DFT results

Q: What does binary-encounter-Bethe (BEB) theory on Hartree-Fock orbitals with an ωB97M-V threshold give for gaseous Ru(CO)4(NH3) (name: amminetetracarbonylruthenium) (remark: not checked against measurements; Hartree-Fock's electronic state may differ from DFT's)?
A: The electron-impact ionisation rate coefficient for Maxwellian electrons at kT = 2 eV is 9e-16 m³/s, the electron-impact ionisation rate coefficient for Maxwellian electrons at kT = 3 eV is 4.9e-15 m³/s, the electron-impact ionisation rate coefficient for Maxwellian electrons at kT = 5 eV is 2.4e-14 m³/s and the electron-impact ionisation rate coefficient for Maxwellian electrons at kT = 10 eV is 1.2e-13 m³/s.

Q: What does binary-encounter-Bethe (BEB) theory on Hartree-Fock orbitals with an ωB97M-V threshold give for gaseous Ta(NtBu)F (name: (tert-butylimido)fluorotantalum) (remark: not checked against measurements; Hartree-Fock's electronic state may differ from DFT's; spin-contaminated)?
A: The electron-impact ionisation rate coefficient for Maxwellian electrons at kT = 2 eV is 1e-15 m³/s, the electron-impact ionisation rate coefficient for Maxwellian electrons at kT = 3 eV is 5.8e-15 m³/s, the electron-impact ionisation rate coefficient for Maxwellian electrons at kT = 5 eV is 2.9e-14 m³/s and the electron-impact ionisation rate coefficient for Maxwellian electrons at kT = 10 eV is 1.3e-13 m³/s.

Q: What does binary-encounter-Bethe (BEB) theory on Hartree-Fock orbitals with an ωB97M-V threshold give for gaseous TiMeCl2 (name: dichloro(methyl)titanium) (remark: not checked against measurements; Hartree-Fock's electronic state may differ from DFT's)?
A: The electron-impact ionisation rate coefficient for Maxwellian electrons at kT = 2 eV is 2.5e-16 m³/s, the electron-impact ionisation rate coefficient for Maxwellian electrons at kT = 3 eV is 2.2e-15 m³/s, the electron-impact ionisation rate coefficient for Maxwellian electrons at kT = 5 eV is 1.6e-14 m³/s and the electron-impact ionisation rate coefficient for Maxwellian electrons at kT = 10 eV is 8.5e-14 m³/s.

Task: estimate the binary-encounter-Bethe (BEB) theory on Hartree-Fock orbitals with an ωB97M-V threshold result for gaseous CuEt (name: ethylcopper) (remark: not checked against measurements; Hartree-Fock's electronic state may differ from DFT's).
Answer: electron-impact ionisation rate coefficient for Maxwellian electrons at kT = 2 eV 3.6e-16 m³/s, electron-impact ionisation rate coefficient for Maxwellian electrons at kT = 3 eV 2.2e-15 m³/s, electron-impact ionisation rate coefficient for Maxwellian electrons at kT = 5 eV 1.2e-14 m³/s and electron-impact ionisation rate coefficient for Maxwellian electrons at kT = 10 eV 5.9e-14 m³/s

Q: What does binary-encounter-Bethe (BEB) theory on Hartree-Fock orbitals with an ωB97M-V threshold give for gaseous SbCl4 (name: antimony tetrachloride) (remark: not checked against measurements)?
A: The electron-impact ionisation rate coefficient for Maxwellian electrons at kT = 2 eV is 2.5e-16 m³/s, the electron-impact ionisation rate coefficient for Maxwellian electrons at kT = 3 eV is 2.4e-15 m³/s, the electron-impact ionisation rate coefficient for Maxwellian electrons at kT = 5 eV is 1.8e-14 m³/s and the electron-impact ionisation rate coefficient for Maxwellian electrons at kT = 10 eV is 1e-13 m³/s.

Task: estimate the binary-encounter-Bethe (BEB) theory on Hartree-Fock orbitals with an ωB97M-V threshold result for gaseous Ir(EtCp)(C2H4)2 (name: (ethylcyclopentadienyl)bis(ethylene)iridium) (remark: not checked against measurements; Hartree-Fock's electronic state may differ from DFT's).
Answer: electron-impact ionisation rate coefficient for Maxwellian electrons at kT = 2 eV 1.3e-15 m³/s, electron-impact ionisation rate coefficient for Maxwellian electrons at kT = 3 eV 8.5e-15 m³/s, electron-impact ionisation rate coefficient for Maxwellian electrons at kT = 5 eV 4.8e-14 m³/s and electron-impact ionisation rate coefficient for Maxwellian electrons at kT = 10 eV 2.3e-13 m³/s

Q: What does binary-encounter-Bethe (BEB) theory on Hartree-Fock orbitals with an ωB97M-V threshold give for gaseous MgCl(NEt2) (name: chloro(diethylamido)magnesium) (remark: not checked against measurements)?
A: The electron-impact ionisation rate coefficient for Maxwellian electrons at kT = 2 eV is 7e-16 m³/s, the electron-impact ionisation rate coefficient for Maxwellian electrons at kT = 3 eV is 4.6e-15 m³/s, the electron-impact ionisation rate coefficient for Maxwellian electrons at kT = 5 eV is 2.7e-14 m³/s and the electron-impact ionisation rate coefficient for Maxwellian electrons at kT = 10 eV is 1.3e-13 m³/s.

Task: estimate the binary-encounter-Bethe (BEB) theory on Hartree-Fock orbitals with an ωB97M-V threshold result for gaseous InBr3(OMe2) (name: tribromo(dimethyl ether)indium) (remark: not checked against measurements).
Answer: electron-impact ionisation rate coefficient for Maxwellian electrons at kT = 2 eV 6.5e-16 m³/s, electron-impact ionisation rate coefficient for Maxwellian electrons at kT = 3 eV 5.3e-15 m³/s, electron-impact ionisation rate coefficient for Maxwellian electrons at kT = 5 eV 3.4e-14 m³/s and electron-impact ionisation rate coefficient for Maxwellian electrons at kT = 10 eV 1.7e-13 m³/s

Q: What does binary-encounter-Bethe (BEB) theory on Hartree-Fock orbitals with an ωB97M-V threshold give for gaseous SiF2(NEtMe) (name: (ethylmethylamido)difluorosilicon) (remark: not checked against measurements)?
A: The electron-impact ionisation rate coefficient for Maxwellian electrons at kT = 2 eV is 3e-16 m³/s, the electron-impact ionisation rate coefficient for Maxwellian electrons at kT = 3 eV is 2.1e-15 m³/s, the electron-impact ionisation rate coefficient for Maxwellian electrons at kT = 5 eV is 1.4e-14 m³/s and the electron-impact ionisation rate coefficient for Maxwellian electrons at kT = 10 eV is 8e-14 m³/s.

Task: estimate the binary-encounter-Bethe (BEB) theory on Hartree-Fock orbitals with an ωB97M-V threshold result for gaseous Al(EtCp)Me (name: (ethylcyclopentadienyl)(methyl)aluminium) (remark: not checked against measurements).
Answer: electron-impact ionisation rate coefficient for Maxwellian electrons at kT = 2 eV 2e-15 m³/s, electron-impact ionisation rate coefficient for Maxwellian electrons at kT = 3 eV 9.1e-15 m³/s, electron-impact ionisation rate coefficient for Maxwellian electrons at kT = 5 eV 4.1e-14 m³/s and electron-impact ionisation rate coefficient for Maxwellian electrons at kT = 10 eV 1.8e-13 m³/s

Task: estimate the binary-encounter-Bethe (BEB) theory on Hartree-Fock orbitals with an ωB97M-V threshold result for gaseous GeHCl (name: chlorogermylene) (remark: not checked against measurements).
Answer: electron-impact ionisation rate coefficient for Maxwellian electrons at kT = 2 eV 2.8e-16 m³/s, electron-impact ionisation rate coefficient for Maxwellian electrons at kT = 3 eV 2.1e-15 m³/s, electron-impact ionisation rate coefficient for Maxwellian electrons at kT = 5 eV 1.3e-14 m³/s and electron-impact ionisation rate coefficient for Maxwellian electrons at kT = 10 eV 6e-14 m³/s

Task: estimate the binary-encounter-Bethe (BEB) theory on Hartree-Fock orbitals with an ωB97M-V threshold result for gaseous BrF3 (name: bromine trifluoride) (remark: not checked against measurements).
Answer: electron-impact ionisation rate coefficient for Maxwellian electrons at kT = 2 eV 2.6e-17 m³/s, electron-impact ionisation rate coefficient for Maxwellian electrons at kT = 3 eV 3.3e-16 m³/s, electron-impact ionisation rate coefficient for Maxwellian electrons at kT = 5 eV 3.3e-15 m³/s and electron-impact ionisation rate coefficient for Maxwellian electrons at kT = 10 eV 2.5e-14 m³/s

Q: What does binary-encounter-Bethe (BEB) theory on Hartree-Fock orbitals with an ωB97M-V threshold give for gaseous TeEtF (name: ethylfluorotellurium) (remark: not checked against measurements)?
A: The electron-impact ionisation rate coefficient for Maxwellian electrons at kT = 2 eV is 5.6e-16 m³/s, the electron-impact ionisation rate coefficient for Maxwellian electrons at kT = 3 eV is 3.4e-15 m³/s, the electron-impact ionisation rate coefficient for Maxwellian electrons at kT = 5 eV is 1.8e-14 m³/s and the electron-impact ionisation rate coefficient for Maxwellian electrons at kT = 10 eV is 8.1e-14 m³/s.

Task: estimate the binary-encounter-Bethe (BEB) theory on Hartree-Fock orbitals with an ωB97M-V threshold result for gaseous SiBr(NMe2)3 (name: bromotris(dimethylamino)silane) (remark: not checked against measurements).
Answer: electron-impact ionisation rate coefficient for Maxwellian electrons at kT = 2 eV 9.9e-16 m³/s, electron-impact ionisation rate coefficient for Maxwellian electrons at kT = 3 eV 6.8e-15 m³/s, electron-impact ionisation rate coefficient for Maxwellian electrons at kT = 5 eV 4.1e-14 m³/s and electron-impact ionisation rate coefficient for Maxwellian electrons at kT = 10 eV 2.1e-13 m³/s

Task: estimate the binary-encounter-Bethe (BEB) theory on Hartree-Fock orbitals with an ωB97M-V threshold result for gaseous n-C4F9 (name: nonafluorobutyl radical) (remark: not checked against measurements).
Answer: electron-impact ionisation rate coefficient for Maxwellian electrons at kT = 2 eV 4e-17 m³/s, electron-impact ionisation rate coefficient for Maxwellian electrons at kT = 3 eV 4.2e-16 m³/s, electron-impact ionisation rate coefficient for Maxwellian electrons at kT = 5 eV 4.5e-15 m³/s and electron-impact ionisation rate coefficient for Maxwellian electrons at kT = 10 eV 4.1e-14 m³/s

Task: estimate the binary-encounter-Bethe (BEB) theory on Hartree-Fock orbitals with an ωB97M-V threshold result for gaseous InFCl2 (name: dichlorofluoroindium) (remark: not checked against measurements).
Answer: electron-impact ionisation rate coefficient for Maxwellian electrons at kT = 2 eV 9.8e-17 m³/s, electron-impact ionisation rate coefficient for Maxwellian electrons at kT = 3 eV 1.2e-15 m³/s, electron-impact ionisation rate coefficient for Maxwellian electrons at kT = 5 eV 9.8e-15 m³/s and electron-impact ionisation rate coefficient for Maxwellian electrons at kT = 10 eV 5.9e-14 m³/s

Q: What does binary-encounter-Bethe (BEB) theory on Hartree-Fock orbitals with an ωB97M-V threshold give for gaseous Ti(NH3) (name: amminetitanium) (remark: not checked against measurements; Hartree-Fock's electronic state may differ from DFT's)?
A: The electron-impact ionisation rate coefficient for Maxwellian electrons at kT = 2 eV is 6.6e-15 m³/s, the electron-impact ionisation rate coefficient for Maxwellian electrons at kT = 3 eV is 2e-14 m³/s, the electron-impact ionisation rate coefficient for Maxwellian electrons at kT = 5 eV is 5.6e-14 m³/s and the electron-impact ionisation rate coefficient for Maxwellian electrons at kT = 10 eV is 1.4e-13 m³/s.

Task: estimate the binary-encounter-Bethe (BEB) theory on Hartree-Fock orbitals with an ωB97M-V threshold result for gaseous ReH3 (name: rhenium trihydride) (remark: not checked against measurements; Hartree-Fock's electronic state may differ from DFT's; a ground state's spin is unsure).
Answer: electron-impact ionisation rate coefficient for Maxwellian electrons at kT = 2 eV 2.4e-16 m³/s, electron-impact ionisation rate coefficient for Maxwellian electrons at kT = 3 eV 1.8e-15 m³/s, electron-impact ionisation rate coefficient for Maxwellian electrons at kT = 5 eV 1.1e-14 m³/s and electron-impact ionisation rate coefficient for Maxwellian electrons at kT = 10 eV 5.4e-14 m³/s

Q: What does binary-encounter-Bethe (BEB) theory on Hartree-Fock orbitals with an ωB97M-V threshold give for gaseous Si(NH2)3 (name: triamidosilicon) (remark: not checked against measurements)?
A: The electron-impact ionisation rate coefficient for Maxwellian electrons at kT = 2 eV is 7.7e-16 m³/s, the electron-impact ionisation rate coefficient for Maxwellian electrons at kT = 3 eV is 3.9e-15 m³/s, the electron-impact ionisation rate coefficient for Maxwellian electrons at kT = 5 eV is 1.9e-14 m³/s and the electron-impact ionisation rate coefficient for Maxwellian electrons at kT = 10 eV is 8.2e-14 m³/s.

Task: estimate the binary-encounter-Bethe (BEB) theory on Hartree-Fock orbitals with an ωB97M-V threshold result for gaseous BMe2(NCO) (name: (isocyanato)dimethylborane) (remark: not checked against measurements).
Answer: electron-impact ionisation rate coefficient for Maxwellian electrons at kT = 2 eV 1.3e-16 m³/s, electron-impact ionisation rate coefficient for Maxwellian electrons at kT = 3 eV 1.3e-15 m³/s, electron-impact ionisation rate coefficient for Maxwellian electrons at kT = 5 eV 1.1e-14 m³/s and electron-impact ionisation rate coefficient for Maxwellian electrons at kT = 10 eV 6.5e-14 m³/s

Task: estimate the binary-encounter-Bethe (BEB) theory on Hartree-Fock orbitals with an ωB97M-V threshold result for gaseous Pd(PMe3) (name: (trimethylphosphine)palladium) (remark: not checked against measurements; Hartree-Fock's electronic state may differ from DFT's).
Answer: electron-impact ionisation rate coefficient for Maxwellian electrons at kT = 2 eV 1.3e-15 m³/s, electron-impact ionisation rate coefficient for Maxwellian electrons at kT = 3 eV 7.1e-15 m³/s, electron-impact ionisation rate coefficient for Maxwellian electrons at kT = 5 eV 3.5e-14 m³/s and electron-impact ionisation rate coefficient for Maxwellian electrons at kT = 10 eV 1.5e-13 m³/s

Task: estimate the binary-encounter-Bethe (BEB) theory on Hartree-Fock orbitals with an ωB97M-V threshold result for gaseous OsCl3 (name: osmium trichloride) (remark: not checked against measurements; Hartree-Fock's electronic state may differ from DFT's).
Answer: electron-impact ionisation rate coefficient for Maxwellian electrons at kT = 2 eV 2.1e-16 m³/s, electron-impact ionisation rate coefficient for Maxwellian electrons at kT = 3 eV 2.1e-15 m³/s, electron-impact ionisation rate coefficient for Maxwellian electrons at kT = 5 eV 1.6e-14 m³/s and electron-impact ionisation rate coefficient for Maxwellian electrons at kT = 10 eV 8.9e-14 m³/s

Task: estimate the binary-encounter-Bethe (BEB) theory on Hartree-Fock orbitals with an ωB97M-V threshold result for gaseous CFCl (name: chlorofluoromethylene) (remark: not checked against measurements).
Answer: electron-impact ionisation rate coefficient for Maxwellian electrons at kT = 2 eV 7.4e-17 m³/s, electron-impact ionisation rate coefficient for Maxwellian electrons at kT = 3 eV 7.3e-16 m³/s, electron-impact ionisation rate coefficient for Maxwellian electrons at kT = 5 eV 5.5e-15 m³/s and electron-impact ionisation rate coefficient for Maxwellian electrons at kT = 10 eV 3.2e-14 m³/s

Task: estimate the binary-encounter-Bethe (BEB) theory on Hartree-Fock orbitals with an ωB97M-V threshold result for gaseous TiF4(SMe2) (name: (dimethyl sulfide)tetrafluorotitanium) (remark: not checked against measurements; Hartree-Fock's electronic state may differ from DFT's).
Answer: electron-impact ionisation rate coefficient for Maxwellian electrons at kT = 2 eV 1.6e-16 m³/s, electron-impact ionisation rate coefficient for Maxwellian electrons at kT = 3 eV 1.4e-15 m³/s, electron-impact ionisation rate coefficient for Maxwellian electrons at kT = 5 eV 1.1e-14 m³/s and electron-impact ionisation rate coefficient for Maxwellian electrons at kT = 10 eV 7.4e-14 m³/s

Task: estimate the binary-encounter-Bethe (BEB) theory on Hartree-Fock orbitals with an ωB97M-V threshold result for gaseous PHMe (name: hydrido(methyl)phosphorus) (remark: not checked against measurements).
Answer: electron-impact ionisation rate coefficient for Maxwellian electrons at kT = 2 eV 3.2e-16 m³/s, electron-impact ionisation rate coefficient for Maxwellian electrons at kT = 3 eV 2.2e-15 m³/s, electron-impact ionisation rate coefficient for Maxwellian electrons at kT = 5 eV 1.2e-14 m³/s and electron-impact ionisation rate coefficient for Maxwellian electrons at kT = 10 eV 5.7e-14 m³/s

Q: What does binary-encounter-Bethe (BEB) theory on Hartree-Fock orbitals with an ωB97M-V threshold give for gaseous SiFBr2I (name: dibromofluoroiodosilane) (remark: not checked against measurements)?
A: The electron-impact ionisation rate coefficient for Maxwellian electrons at kT = 2 eV is 4.1e-16 m³/s, the electron-impact ionisation rate coefficient for Maxwellian electrons at kT = 3 eV is 3.5e-15 m³/s, the electron-impact ionisation rate coefficient for Maxwellian electrons at kT = 5 eV is 2.3e-14 m³/s and the electron-impact ionisation rate coefficient for Maxwellian electrons at kT = 10 eV is 1.2e-13 m³/s.

Task: estimate the binary-encounter-Bethe (BEB) theory on Hartree-Fock orbitals with an ωB97M-V threshold result for gaseous InCl3(CO) (name: carbonyltrichloroindium) (remark: not checked against measurements).
Answer: electron-impact ionisation rate coefficient for Maxwellian electrons at kT = 2 eV 2.3e-16 m³/s, electron-impact ionisation rate coefficient for Maxwellian electrons at kT = 3 eV 2.4e-15 m³/s, electron-impact ionisation rate coefficient for Maxwellian electrons at kT = 5 eV 1.8e-14 m³/s and electron-impact ionisation rate coefficient for Maxwellian electrons at kT = 10 eV 9.9e-14 m³/s

Q: What does binary-encounter-Bethe (BEB) theory on Hartree-Fock orbitals with an ωB97M-V threshold give for gaseous C2HF (name: fluoroacetylene) (remark: not checked against measurements)?
A: The electron-impact ionisation rate coefficient for Maxwellian electrons at kT = 2 eV is 9.6e-17 m³/s, the electron-impact ionisation rate coefficient for Maxwellian electrons at kT = 3 eV is 8.4e-16 m³/s, the electron-impact ionisation rate coefficient for Maxwellian electrons at kT = 5 eV is 5.6e-15 m³/s and the electron-impact ionisation rate coefficient for Maxwellian electrons at kT = 10 eV is 3e-14 m³/s.

Q: What does binary-encounter-Bethe (BEB) theory on Hartree-Fock orbitals with an ωB97M-V threshold give for gaseous IrBr(CO)2 (name: bromodicarbonyliridium) (remark: not checked against measurements; Hartree-Fock's electronic state may differ from DFT's)?
A: The electron-impact ionisation rate coefficient for Maxwellian electrons at kT = 2 eV is 3.6e-16 m³/s, the electron-impact ionisation rate coefficient for Maxwellian electrons at kT = 3 eV is 2.9e-15 m³/s, the electron-impact ionisation rate coefficient for Maxwellian electrons at kT = 5 eV is 1.8e-14 m³/s and the electron-impact ionisation rate coefficient for Maxwellian electrons at kT = 10 eV is 9.3e-14 m³/s.

Task: estimate the binary-encounter-Bethe (BEB) theory on Hartree-Fock orbitals with an ωB97M-V threshold result for gaseous PH2(SH) (name: (sulfanyl)phosphine) (remark: not checked against measurements).
Answer: electron-impact ionisation rate coefficient for Maxwellian electrons at kT = 2 eV 3.6e-16 m³/s, electron-impact ionisation rate coefficient for Maxwellian electrons at kT = 3 eV 2.6e-15 m³/s, electron-impact ionisation rate coefficient for Maxwellian electrons at kT = 5 eV 1.5e-14 m³/s and electron-impact ionisation rate coefficient for Maxwellian electrons at kT = 10 eV 7e-14 m³/s

Q: What does binary-encounter-Bethe (BEB) theory on Hartree-Fock orbitals with an ωB97M-V threshold give for gaseous SeCl(OiPr) (name: chloro(isopropoxo)selenium) (remark: not checked against measurements)?
A: The electron-impact ionisation rate coefficient for Maxwellian electrons at kT = 2 eV is 4.2e-16 m³/s, the electron-impact ionisation rate coefficient for Maxwellian electrons at kT = 3 eV is 3.1e-15 m³/s, the electron-impact ionisation rate coefficient for Maxwellian electrons at kT = 5 eV is 2e-14 m³/s and the electron-impact ionisation rate coefficient for Maxwellian electrons at kT = 10 eV is 1.1e-13 m³/s.

Q: What does binary-encounter-Bethe (BEB) theory on Hartree-Fock orbitals with an ωB97M-V threshold give for gaseous SiH(SiH3)2 (name: hydridobis(silyl)silicon) (remark: not checked against measurements)?
A: The electron-impact ionisation rate coefficient for Maxwellian electrons at kT = 2 eV is 6.2e-16 m³/s, the electron-impact ionisation rate coefficient for Maxwellian electrons at kT = 3 eV is 4.1e-15 m³/s, the electron-impact ionisation rate coefficient for Maxwellian electrons at kT = 5 eV is 2.3e-14 m³/s and the electron-impact ionisation rate coefficient for Maxwellian electrons at kT = 10 eV is 1.1e-13 m³/s.